formula  symmetry  system  theory  remark  lattice thermal conductivity at 300 K (with only the defect's mass change) [W/(m K)]  lattice thermal conductivity at 300 K (with only the defect's force-constant change) [W/(m K)]
cubic boron monoarsenide  F-43m  iron incorporated on the boron sublattice, neutral charge state, 1 unpaired electron, defect concentration 1 × 10²⁰ cm⁻³  r²SCAN + T-matrix and Boltzmann transport  this method missed its lab check; leaves out scattering by the defect's spin or reorientation; rough, as its spin state depends on the k-points  326  88.7